Calculated properties

| crystal | space group | system | method | remark | result |
|---|---|---|---|---|---|
| monoclinic Ba3Y2P4 | P2_1/m, no. 11 | - | r2SCAN | - | enthalpy of formation -1.4 eV/atom |
| triclinic Cu2InAlSe2S2 | P1, no. 1 | - | r2SCAN | - | enthalpy of formation -0.7 eV/atom |
| CuCdSi3As5 | Fdd2 | - | r²SCAN+rVV10 | - | enthalpy of formation -0.1 eV/atom |
| monoclinic Sc2Te2Se | C2/m, no. 12 | - | r²SCAN+rVV10 | - | enthalpy of formation -1.6 eV/atom |
| monoclinic Mg4Hf2TaV2N9 | C2/m, no. 12 | - | r2SCAN | - | calculated bandgap energy 0.0 eV |
| monoclinic CrMoF7 | C2, no. 5 | - | HSE06+D3 | - | enthalpy of formation -2.7 eV/atom |
| monoclinic K8Ag2WS8(0 1 0) | C2, no. 5 | - | r2SCAN | - | specific surface energy 0.2 J m-2 |
| tetragonal Ca2CrMn2P2O2 | I4/mmm, no. 139 | - | r2SCAN | - | D_calc 4.17 g/cm^3; decomposition energy (negative if stable) 1 meV/atom; cohesive energy E_c 4.69 eV/atom |
| hexagonal ScTi3Sb4 | P6_3/mmc, no. 194 | - | r²SCAN+rVV10 | - | D_calc 6.18 g/cm^3; decomposition energy (negative if stable) 25 meV/atom; cohesive energy E_c 4.46 eV/atom; total density of states (TDOS) at E_F 0.64 per eV per atom |
| orthorhombic Nd2Fe3CoSi4 | C222, no. 21 | - | r2SCAN | 4f moments left out; the magnetic order is undecided | maximum magnetic moment on an individual atom 2.41 μB; net magnetization 0.04 T; spin polarization ratio at the Fermi energy (absolute value) 10 %; FM stabilisation energy against the most favourable competing order -45 meV per magnetic atom |
| monoclinic TiTeF8 | P2_1, no. 4 | - | r²SCAN+rVV10 | - | D_calc 3.84 g/cm^3; decomposition energy (negative if stable) 17 meV/atom; cohesive energy E_c 4.40 eV/atom |
| orthorhombic LaTiAg6 | Pmm2, no. 25 | - | r2SCAN | - | D_calc 8.72 g/cm^3; decomposition energy (negative if stable) 26 meV/atom; cohesive energy E_c 3.36 eV/atom; total density of states (TDOS) at E_F 0.48 per eV per atom |
| hexagonal BaMoO3 | P6_3/mmc, no. 194 | double counting: following, bands: r2scan, kelvin: 600 | r²SCAN+DMFT at 600 K | - | relative DMFT spectral weight of the magnetic ions at the poorer gap edge (taken as 0 for no gap or a gap set by a wide band) 0.00 % |
| monoclinic V2AsSe2 | C2/m, no. 12 | - | r²SCAN+rVV10 | - | cell volume per atom 19 A^3/atom |
| hexagonal BaTi2PdAs4 | P6_3/mmc, no. 194 | - | r2SCAN | - | net magnetic moment μ 0.0 μ_B/atom |
| triclinic Hf2TiO6 | P-1, no. 2 | spin-unpolarized | r2SCAN | - | cell volume per atom 11 A^3/atom |
| cubic BaSrYNbO6(1 1 0) | F-43m, no. 216 | - | r2SCAN | - | specific surface energy 1.4 J m-2 |
| trigonal Mg8VO9 | P-31m, no. 162 | - | r2SCAN | - | cell volume per atom 9 A^3/atom |
| monoclinic GeRuSiO6 | P2_1, no. 4 | - | r2SCAN | - | enthalpy of formation -1.9 eV/atom |
| orthorhombic Y2CrMnC4 | Pmm2, no. 25 | - | r2SCAN | - | maximum magnetic moment on an individual atom 2.61 μB; net magnetization 0.00 T; spin polarization ratio at the Fermi energy (absolute value) 0.00 %; FM stabilisation energy against the most favourable competing order -43.3 meV per magnetic atom |
| trigonal Li2TcI6 | P-31m, no. 162 | - | r2SCAN | - | net magnetic moment μ 0.0 μ_B/atom |
| CuInO(AsO4) | Pnnm | - | r²SCAN+rVV10 | - | maximum magnetic moment on an individual atom 0.66 μB; net magnetization 0.00 T; FM stabilisation energy against the most favourable competing order -29 meV per magnetic atom |
| monoclinic CaBi2ZrS6 | C2/c, no. 15 | - | r2SCAN | - | net magnetic moment μ 0.0 μ_B/atom |
| rhombohedral ordered FeGe0.25Si0.75 | R3, no. 146 | - | r2SCAN | - | enthalpy of formation -0.2 eV/atom |
| orthorhombic Mg3TeS2 | Cmc2_1, no. 36 | - | r²SCAN+rVV10 | - | cell volume per atom 26 A^3/atom |
| MnInAlSe4 | I-4 | - | r²SCAN+rVV10 | - | G 18 GPa; elastic modulus 45 GPa |
| Ba2PtSn | Cmcm | - | r2SCAN | - | D_calc 7.21 g/cm^3; cohesive energy E_c 4.01 eV/atom; total density of states (TDOS) at E_F 0.297 per eV per atom |
| cubic NiPd6Te | Fm-3m, no. 225 | - | PBEsol | - | enthalpy of formation -0.1 eV/atom |
| tetragonal BaCa2MnPHF4 | P4/nmm, no. 129 | - | r2SCAN | - | cell volume per atom 16 A^3/atom |
| hexagonal Hf2GaN | P6_3/mmc, no. 194 | - | r2SCAN | - | cell volume per atom 15 A^3/atom |
| tetragonal NiSiBO4 | I-4, no. 82 | - | r²SCAN+U | - | cell volume per atom 10 A^3/atom |
| orthorhombic Dy2MgS4 | Cmc2_1, no. 36 | - | r2SCAN | - | enthalpy of formation -2.2 eV/atom |